First-principles data

Measurements on HgSO4 (rhombic, Pmn21) find a density of 6.47 g/cm³ (293 K). When mercuric sulfate (F-43m) is calculated with GGA-PBE, the density is 3.203 g/cm³, the mean distance to the nearest neighbour is 1.600 Å, the lattice constant a is 8.505 Å and the mean distance from the Hg site to its 4 nearest neighbours is 2.203 Å.
When ZrHf3Si2Ge2 (Pmm2) is calculated with GGA-PBEsol, the density is 9.620 g/cm³, the mean distance to the nearest neighbour is 2.716 Å, the lattice constant a is 3.894 Å, the lattice constant b is 7.553 Å, the lattice constant c is 4.860 Å and the mean distance from the Hf site to its 12 nearest neighbours is 2.969 Å.
When LiBaCl3 (Pm-3m) is calculated with GGA-PBEsol, the density is 3.787 g/cm³, the mean distance to the nearest neighbour is 2.593 Å, the lattice constant a is 4.790 Å and the mean distance from the Cl site to its 2 nearest neighbours is 2.395 Å.
When CuZnSn2O6 (R3) is calculated with GGA-PBE, the density is 6.496 g/cm³, the mean distance to the nearest neighbour is 2.061 Å, the lattice constant a is 5.365 Å, the lattice constant c is 14.22 Å and the mean distance from the Cu site to its 6 nearest neighbours is 2.158 Å.
In the lab, CsBr (Fm-3m) shows a = 7.23 Å (β, rock-salt). In the lab, CsBr (cubic, Pm-3m) shows a density of 4.472 g/cm³ (single crystal, 300 K). When B1 cesium bromide is calculated with GGA-PBE, the density is 3.497 g/cm³, the mean distance to the nearest neighbour is 3.697 Å, the lattice constant a is 7.394 Å and the mean distance from the Cs site to its 6 nearest neighbours is 3.697 Å.
When Ba2BiTaO6 (P4/mmm) is calculated with r²SCAN, the density is 7.956 g/cm³, the mean distance to the nearest neighbour is 2.255 Å, the lattice constant a is 4.289 Å, the lattice constant c is 8.629 Å and the mean distance from the Bi site to its 6 nearest neighbours is 2.227 Å.
We ran GGA-PBEsol on AuInS2 (P3m1) and found that its density is 6.433 g/cm³, its mean distance to the nearest neighbour is 2.455 Å, its lattice constant a is 4.105 Å, its lattice constant c is 6.650 Å and its mean distance from the S site to its 4 nearest neighbours is 2.530 Å.
When Hf3Nb3C4 (P3m1) is calculated with r²SCAN, the density is 10.12 g/cm³, the mean distance to the nearest neighbour is 2.207 Å, the lattice constant a is 3.216 Å, the lattice constant c is 15.79 Å and the mean distance from the Nb site to its 3 nearest neighbours is 2.170 Å.
We ran PBE+D3(BJ) on PbSnO2 (P4mm) and found that its density is 7.945 g/cm³ and its mean distance to the nearest neighbour is 2.254 Å.
We ran GGA-PBE on Pb3Cd2S4Se (R3m) and found that its density is 6.999 g/cm³, its mean distance to the nearest neighbour is 2.877 Å, its lattice constant a is 4.137 Å, its lattice constant c is 50.60 Å and its mean distance from the Cd site to its 6 nearest neighbours is 2.819 Å.
When In3Ag5O4 (Pm) is calculated with GGA-PBEsol, the density is 7.570 g/cm³, the mean distance to the nearest neighbour is 2.114 Å, the lattice constant a is 4.859 Å, the lattice constant b is 6.457 Å, the lattice constant c is 6.629 Å and the β of the conventional cell is 91.55 °.
When NbPtSi2 (Pmmm) is calculated with GGA-PBEsol, the density is 9.923 g/cm³, the mean distance to the nearest neighbour is 2.654 Å, the lattice constant a is 3.242 Å, the lattice constant b is 4.204 Å, the lattice constant c is 4.226 Å and the mean distance from the Nb site to its 12 nearest neighbours is 2.766 Å.
When Sn2PbSeTe2 (P-3m1) is calculated with GGA-PBE, the density is 6.756 g/cm³, the mean distance to the nearest neighbour is 3.141 Å, the lattice constant a is 4.485 Å, the lattice constant c is 10.99 Å and the mean distance from the Pb site to its 6 nearest neighbours is 3.264 Å.
When InPd6Au (P4/mmm) is calculated with GGA-PBEsol, the density is 12.84 g/cm³, the mean distance to the nearest neighbour is 2.783 Å, the lattice constant a is 3.962 Å, the lattice constant c is 7.825 Å and the mean distance from the In site to its 12 nearest neighbours is 2.791 Å.
When SbVS4 (P-6m2) is calculated with PBE+D3(BJ), the density is 4.339 g/cm³, the mean distance to the nearest neighbour is 2.504 Å, the lattice constant a is 3.344 Å, the lattice constant c is 11.90 Å and the mean distance from the S site to its 3 nearest neighbours is 2.504 Å.
Experiment gives In (A6, I4/mmm) a density of 7.31 g/cm³ (298 K). We ran GGA-PBEsol on fcc indium and found that its density is 7.464 g/cm³, its mean distance to the nearest neighbour is 3.306 Å, its lattice constant a is 4.675 Å and its shortest distance from In to another atom is 3.306 Å.
Experiment gives SrMgF4 (Cmcm) a density of 3.9 g/cm³ (X-ray density, X-ray powder diffraction). We ran GGA-PBEsol on strontium magnesium fluoride (R-3m) and found that its density is 4.017 g/cm³, its mean distance to the nearest neighbour is 2.190 Å, its lattice constant a is 3.871 Å, its lattice constant c is 17.95 Å and its mean distance from the Mg site to its 8 nearest neighbours is 2.236 Å.
We ran GGA-PBEsol on Co3Ag3Al2 (Fmmm) and found that its density is 8.567 g/cm³, its mean distance to the nearest neighbour is 2.650 Å, its lattice constant a is 7.496 Å, its lattice constant b is 7.497 Å, its lattice constant c is 7.648 Å and its mean distance from the Ag site to its 12 nearest neighbours is 2.668 Å.
When Y2GeSiO7 (C2/m) (C2/m ordering, 100% unlike pairs) is calculated with GGA-PBEsol, the density is 4.372 g/cm³, the mean distance to the nearest neighbour is 1.788 Å, the lattice constant a is 10.68 Å, the lattice constant b is 9.045 Å, the lattice constant c is 6.919 Å and the β of the conventional cell is 117.4 °.
When SnReSe4 (P-6m2) is calculated with PBE+D3(BJ), the density is 7.714 g/cm³, the mean distance to the nearest neighbour is 2.635 Å, the lattice constant a is 3.568 Å, the lattice constant c is 12.12 Å and the mean distance from the Sn site to its 6 nearest neighbours is 2.716 Å.
We ran rev-vdW-DF2 on PbGeCSe (P3m1) and found that its density is 7.706 g/cm³, its mean distance to the nearest neighbour is 2.214 Å, its lattice constant a is 3.257 Å, its lattice constant c is 8.699 Å and its mean distance from the Ge site to its 3 nearest neighbours is 1.964 Å.
We ran GGA-PBEsol on CuSi4 (Ccce) and found that its density is 4.088 g/cm³, its mean distance to the nearest neighbour is 2.416 Å, its lattice constant a is 5.394 Å, its lattice constant b is 9.861 Å, its lattice constant c is 5.372 Å and its mean distance from the Cu site to its 8 nearest neighbours is 2.419 Å.
As measured, ZnSe (P63mc) has a density of 5.26 g/cm³ (wurtzite, 300 K) and a = 3.996, c = 6.53 Å (hexagonal). We ran GGA-PBE on wurtzite ZnSe (P63mc) and found that its density is 5.066 g/cm³, its mean distance to the nearest neighbour is 2.485 Å, its lattice constant a is 4.052 Å, its lattice constant c is 6.654 Å and its mean distance from the Se site to its 4 nearest neighbours is 2.486 Å.
We ran GGA-PBE on CaAu2ZrSe4 (I-4m2) and found that its density is 7.010 g/cm³, its mean distance to the nearest neighbour is 2.737 Å, its lattice constant a is 5.459 Å, its lattice constant c is 13.37 Å and its mean distance from the Ca site to its 5 nearest neighbours is 2.887 Å.